Simulation summary

Crystal & Symmetry & Case & Theory & Remark & Defect formation energy [eV] \\
\hline
CdZn4Se2Te3 & Cm & neutral Zn vacancy (site 3 of 4), 30-atom cell, from the pure elements & DFT (PBEsol) & doubtful & 2.32 \\
Fe3As & Pm-3n & neutral Fe vacancy, 32-atom cell, Fe-rich & DFT (r2SCAN) & - & 0.65 \\
tetragonal Zr2CoPt3Si4 (zirconium cobalt platinum silicide) & P-4m2, no. 115 & neutral zirconium vacancy (V_Zr), 40-atom cell, from the pure elements & MACE-MPA-0 (machine-learned potential) & - & 3.26 \\
tetragonal Y2Pt3AuAl4 intermetallic & P-4m2, no. 115 & neutral gold self-interstitial (Au_i), 30-atom cell, from the pure elements & PET-MAD-S 1.6 (machine-learned potential) & doubtful: a label or description may not fit the structure that was computed & 1.48 \\
hexagonal Y10Ga3Bi3 intermetallic & P-62m, no. 189 & neutral yttrium vacancy (V_Y) (next to 2 Bi, 3 Ga and 10 Y), 32-atom cell, from the pure elements & DFT (r2SCAN) & - & 3.31 \\
Fe3Al5 & P4/mmm & neutral Al vacancy (site 3 of 3), 32-atom cell, Al-rich & PET-OMat-S (machine-learned potential) & - & 2.45 \\
Ga5AlP2As4 & P3m1 & neutral Ga vacancy (site 2 of 5), 36-atom cell, from the pure elements & WC & doubtful: it includes the strain energy of another functional's geometry & 3.95 \\
orthorhombic VTe4 (vanadium telluride) & Cccm, no. 66 & neutral vanadium vacancy (Vac_V), 30-atom cell, V-rich & DFT-LDA & doubtful: it includes the strain energy of another functional's geometry & 1.60 \\
TaMo3Ge7Si & Pm & neutral Ge vacancy (next to 5 Ge and 5 Mo), 24-atom cell, from the pure elements & hybrid DFT (HSE06) & doubtful: it includes the strain energy of another functional's geometry & 3.94 \\
ScAl2N3 & P-6m2 & neutral N vacancy (next to 3 Al and 2 Sc), 48-atom cell, from the pure elements & DFT (PBEsol) & doubtful & 4.64 \\
trigonal SnSi5 (tin silicide) & P3m1, no. 156 & neutral silicon-on-tin antisite (Si_Sn) (site 2 of 2), 36-atom cell, Sn-rich & DFT (r2SCAN) & - & -0.85 \\
LaHCl2 & R3m & neutral Cu interstitial, 28-atom cell, from the pure elements & HSE06+D3(BJ) & doubtful: it includes the strain energy of another functional's geometry & 3.09 \\
orthorhombic PdAl3 intermetallic & Pnma, no. 62 & neutral aluminum vacancy (V_Al) (site 1 of 2), 32-atom cell, Pd-rich & DFT (r2SCAN) & doubtful & 0.53 \\
monoclinic K2CaSnO4 (potassium calcium tin oxide) & P2/m, no. 10 & neutral potassium vacancy (V_K) (site 1 of 2), 32-atom cell, from the pure elements & DFT (PBEsol) & - & 2.91 \\
monoclinic Ba8RhPtAg2 intermetallic & P2/m, no. 10 & neutral rhodium self-interstitial (Rh_i), 24-atom cell, from the pure elements & DFT (r2SCAN) & - & 0.24 \\
In8N5As3 & P3m1 & neutral In vacancy (site 7 of 8), 48-atom cell, from the pure elements & DFT (r2SCAN) & - & 4.09 \\
TiSn2 & Fddd & neutral Sn vacancy (4-fold site), 36-atom cell, Ti-rich & DFT (PBEsol) & - & 1.89 \\
trigonal NaHgBiF6 (sodium mercury bismuth fluoride) & P3, no. 143 & neutral fluorine vacancy (V_F) (next to 2 Bi, 8 F, 1 Hg and 1 Na), 27-atom cell, from the pure elements & DFT (PBEsol) & - & 3.94 \\
orthorhombic Mg2Cd4SeTe5 & Pmm2, no. 25 & neutral tellurium vacancy (V_Te) (site 3 of 5), 24-atom cell, from the pure elements & DFT (r2SCAN) & - & 2.66 \\
tetragonal TiMoCu intermetallic & P4/nmm, no. 129 & neutral titanium-on-copper antisite (Ti_Cu), 24-atom cell, from the pure elements & DFT (r2SCAN) & - & 1.33 \\
rhombohedral PbSnSSe & R3m, no. 160 & neutral tin vacancy (V_Sn) (next to 6 Se), 32-atom cell, from the pure elements & hybrid DFT (HSE06) & doubtful: it includes the strain energy of another functional's geometry & 0.78 \\
orthorhombic BaTeSe & Imm2, no. 44 & neutral selenium vacancy (V_Se) (next to 2 Te), 36-atom cell, from the pure elements & DFT (PBEsol) & doubtful: it relaxed to a cell whose proportions differ from the given one's by over 8% & 1.35 \\
orthorhombic NbMoS2Se2 & Imm2, no. 44 & neutral niobium vacancy (V_Nb) (next to 4 S and 2 Se), 24-atom cell, from the pure elements & DFT (PBEsol) & doubtful: it includes the strain energy of another functional's geometry & 5.24 \\
NiTa2S6 (nickel tantalum sulfide) & - & neutral sulfur vacancy (V_S) (next to 1 Ni and 2 Ta) in a sheet, 27-atom cell, from the pure elements & AM05 & doubtful: it includes the strain energy of another functional's geometry & 2.43 \\